the first transition state in the aqueous cleavage of the B-N bond of B(NH2)2-NHB(NH2)2 (a cluster model of boron nitride) by acid hydrolysis with H3O⁺ (3 further explicit waters, etchant at 1 mol/L, associative path; at this point: B-O forms) was studied in ωB97M-V/SMD//B3LYP-D4, where its Wiberg bond order (WBO) of the boron–nitrogen bond to the leaving group equals 0.98, its q_IAO(central B) equals 0.78 e, its IAO charge q(N) of the leaving atom equals -0.84 e and its Wiberg bond index of the forming B–O bond equals 0.32.

Within ωB97M-V/SMD//B3LYP-D4, the third intermediate in the aqueous cleavage of the B-N bond of B(NH2)2-NHB(NH2)2 (a cluster model of boron nitride) by acid hydrolysis with H3O⁺ (3 further explicit waters, etchant at 1 mol/L, associative path; at this point: adduct) is found to have a Wiberg bond order (WBO) of the boron–nitrogen bond to the leaving group of 0.88, a q_IAO(central B) of 0.81 e, an IAO charge q(N) of the leaving atom of -0.87 e and a WBI of the newly formed B–O bond of 0.88.